## borosilicate glass (Si30B8O72 model, Si:B = 15:4), one CO2 molecule, deepest energy well in a single cell, centered 2.85 Å from the closest atom of the undisturbed matrix, with a closest contact of 2.86 Å between C and O
rev-vdW-DF2 on r2SCAN+rVV10 geometries results
remark: not checked against measurements; the glass is a bond-switching model
incorporation energy E_inc (free-gas reference, negative means bound): -0.39 eV

## niobium trialuminide in I4/mmm, aluminum-site molybdenum (Mo_Al), most favorable crystallographically distinct site
PBEsol on r2SCAN geometries results
remark: not checked against measurements
Mo impurity formation energy, referenced to bulk Mo and bulk Al: 2.05 eV

## Sc-Al compound ScAl in Pm-3m, scandium-site osmium (Os_Sc)
DFT (r2SCAN) results
remark: not checked against measurements
Os impurity formation energy, referenced to bulk Os and bulk Sc: 1.08 eV

## molybdenum monocarbide in P-6m2, molybdenum-site rhenium (Re_Mo)
DFT (r2SCAN) results
remark: not checked against measurements
Re impurity formation energy, referenced to bulk Re and bulk Mo: 0.00 eV

## Ti2N in P42/mnm, Sb on N's site, rich limits set by the pure elements or spontaneous vacancies, ignoring other compounds
DFT (r2SCAN) results
remark: not checked against measurements
defect formation energy of dissolved Sb, Ti-rich chemical potentials, bulk Sb reference: 4.64 eV
defect formation energy of dissolved Sb, N-rich chemical potentials, bulk Sb reference: 9.04 eV

## titanium silicon carbide in P6_3/mmc, titanium-site tantalum (Ta_Ti), most favorable crystallographically distinct site
RPBE on r2SCAN geometries results
remark: not checked against measurements
Ta impurity formation energy, referenced to bulk Ta and bulk Ti: 0.06 eV

## CaMgSi2O6 glass, one N2 molecule, deepest energy well in a single cell, centered 2.26 Å from the closest atom of the undisturbed matrix, with a closest contact of 2.43 Å between N and O
r2SCAN+rVV10 results
remark: not checked against measurements; a learned potential made the glass
incorporation energy E_inc (free-gas reference, negative means bound): 0.49 eV
vibrational zero-point contribution to the solution energy E_sol: 0.07 eV

## RhAl in Pm-3m, Sb on Rh's site, rich limits set by the pure elements or spontaneous vacancies, ignoring other compounds
PBEsol on r2SCAN geometries results
remark: not checked against measurements; may not be converged with the cell's size
defect formation energy of dissolved Sb, Rh-rich chemical potentials, bulk Sb reference: 5.19 eV
defect formation energy of dissolved Sb, Al-rich chemical potentials, bulk Sb reference: 3.25 eV

## vanadium mononitride in P-6m2, #187, Au substitutional on N
optB86b-vdW on r2SCAN geometries results
remark: not checked against measurements
dissolution energy of Au with bulk Au and N2 as reference states: 11.61 eV

## Mo-Al compound Mo3Al in Pm-3n, molybdenum-site tungsten (W_Mo)
PBEsol on r2SCAN geometries results
remark: not checked against measurements
W impurity formation energy, referenced to bulk W and bulk Mo: 0.22 eV

## niobium in Im-3m, interstitial palladium (Pd_i)
RPBE on r2SCAN geometries results
remark: not checked against measurements
heat of solution of Pd from bulk palladium: 2.48 eV

## nickel disilicide in Fm-3m, silicon-site bismuth (Bi_Si)
optB86b-vdW on r2SCAN geometries results
remark: not checked against measurements
Bi impurity formation energy, referenced to bulk Bi and bulk Si: 2.70 eV